Simulation summary

| compound | symmetry | case | method | remark | result |
|---|---|---|---|---|---|
| K2ZnO2 | I4/mmm | - | LDA | doubtful: it includes the strain energy of another functional's geometry | ΔH_f -1.49 eV per atom |
| Ca2NbO4 | I4/mmm | - | HSE06 | - | electronic DOS in a window of about ±0.2 eV centered on the Fermi energy 0.273 states/eV per atom; modulus of rigidity (Hill average) 52.58 GPa; Hill-averaged Young's modulus 141.1 GPa; elastic stiffness coefficient c11 275.8 GPa; elastic stiffness coefficient c12 37.89 GPa; elastic stiffness coefficient c13 116.3 GPa |
| ordered Ba0.5Sr0.5BiBS4 | Cm | - | GGA-PBEsol | - | directionally averaged hole effective mass (harmonic mean) 0.621 mₑ; highest Γ-point phonon frequency of the simulation cell 896.2 1/cm |
| RbBrCl2 | R-3m | fixed CsBrCl2 cell | r²SCAN | - | theoretical smallest valence-to-conduction band gap at the same k-point 2.880 eV |
| Cd4SnS4Te | R3m | - | r²SCAN | - | unit cell dimension a 3.987 Å; cell length c 48.99 Å; theoretical density 6.087 g/cm³; mean distance to the closest neighbouring atom 2.780 Å |
| HfTaPd10 | C2/m | - | optB86b-vdW | - | theoretical energy gap 0.00 eV |
| ordered Cs0.5Rb1.5S | P-4m2 | - | r2SCAN-L | - | ΔH_f -1.17 eV per atom |
| MgZn7SSe7 | P3m1 | - | LDA | doubtful: it includes the strain energy of another functional's geometry | ΔH_f -0.75 eV per atom |
| InPt2Te3 | P-3m1 | - | LDA | - | min. optical phonon freq. at Γ (imag. as negative) 63.11 1/cm |
| BaAu2HfSe3S | P1 | - | MACE-MPA-0 (machine-learned potential) | doubtful: it relaxed to a cell whose proportions differ from the given one's by over 8% | bulk elastic modulus 21 GPa |
| BaBiSbO6 | P312 | - | r²SCAN | - | average electron effective mass 0.51 mₑ |
| NiAs2 | C2/c | - | r²SCAN | - | Debye temperature Θ_D from the average sound velocity 364.8 K |